First-principles data

monoclinic HfO2 (P21/c), Ba on Hf's site next to Nb on Hf's site, in its lowest form at each charge by DD-r2SCAN (remark: not checked against measurements) -> relaxation volume (charge -2, Fermi level at the valence band top) 18.1 Å³, relaxation volume (charge -2, Fermi level at the conduction band bottom) 15.6 Å³
wurtzite GaN (P63mc), Ca on Ga's site next to Fe on Ga's site, in its lowest form at each charge by DD-r2SCAN (remark: not checked against measurements) -> relaxation volume (charge +1, Fermi level at the valence band top) 11.6 Å³, relaxation volume (charge +1, Fermi level at the conduction band bottom) 17.6 Å³, slope of the formation energy with tensile biaxial strain in the (001) plane (charge +1, Fermi level at the valence band top) -314 meV/%, slope of the formation energy with tensile strain under uniaxial stress along [100] (charge +1, Fermi level at the valence band top, minimum over orientations) -112 meV/%, slope of the formation energy with tensile strain under uniaxial stress along [100] (charge +1, Fermi level at the valence band top, maximum over orientations) -103 meV/%
β-silicon nitride (P6_3/m), substitutional Ti impurity at the Si site paired with an interstitial H atom (Ti(Si)–H(i)), ground-state configuration in each charge state by DD-r2SCAN (remark: not checked against measurements) -> relaxation volume (charge -1, Fermi level at the valence band top) 9.6 Å³, relaxation volume (charge -1, Fermi level at the conduction band bottom) 7.3 Å³, slope of the formation energy with tensile biaxial strain in the (001) plane (charge -1, Fermi level at the valence band top) -173 meV/%, slope of the formation energy with tensile strain under uniaxial stress along [100] (charge -1, Fermi level at the valence band top, minimum over orientations) -104 meV/%, slope of the formation energy with tensile strain under uniaxial stress along [100] (charge -1, Fermi level at the valence band top, maximum over orientations) -14 meV/%
HZO (HfZrO4) (Pc), substitutional Ta impurity at the Hf site paired with a Hf vacancy (Ta(Hf)–V(Hf)), ordered alloy, lowest-energy configuration for each charge state by DFT (r2SCAN) (remark: not checked against measurements) -> relaxation volume (charge -1, Fermi level at the valence band top) 0.0 Å³, relaxation volume (charge -1, Fermi level at the conduction band bottom) -2.1 Å³, slope of the formation energy with tensile biaxial strain in the (001) plane (charge -1, Fermi level at the valence band top) 95 meV/%, slope of the formation energy with tensile strain under uniaxial stress along [100] (charge -1, Fermi level at the valence band top) 83 meV/%
hafnium monocarbide (HfC) (Fm-3m), B bound to the Hf vacancy, 4 C neighboring B, with off-lattice displacement of host C by DFT (r2SCAN) (remark: rough, from a coarse k-mesh) -> relaxation volume -4.8 Å³
quartz (silicon dioxide) (P3_221), substitutional S impurity at the O site paired with a Si vacancy (S(O)–V(Si)), ground-state configuration in each charge state by DFT (r2SCAN) (remark: not checked against measurements) -> relaxation volume (charge +2, Fermi level at the valence band top) -2.6 Å³, relaxation volume (charge +2, Fermi level at the conduction band bottom) 27.2 Å³, slope of the formation energy with tensile biaxial strain in the (001) plane (charge +2, Fermi level at the valence band top) 7 meV/%, slope of the formation energy with tensile strain under uniaxial stress along [100] (charge +2, Fermi level at the valence band top, minimum over orientations) -33 meV/%, slope of the formation energy with tensile strain under uniaxial stress along [100] (charge +2, Fermi level at the valence band top, maximum over orientations) 46 meV/%
hafnon (hafnium orthosilicate), interstitial S atom (S(i)), in the lowest-energy configuration along its migration path by DFT (r2SCAN) (remark: not checked against measurements) -> relaxation volume (charge +2, Fermi level at the valence band top) 11.7 Å³, relaxation volume (charge +2, Fermi level at the conduction band bottom) 19.6 Å³
alpha-calcium fluoride, substitutional Li impurity at the Ca site paired with a Ca vacancy (Li(Ca)–V(Ca)), in the lowest-energy configuration along its migration path by hybrid DFT (HSE06) (remark: the pair may not be bound; not checked against measurements) -> relaxation volume (charge -3, Fermi level at the valence band top) 26.0 Å³, relaxation volume (charge -3, Fermi level at the conduction band bottom) -10.5 Å³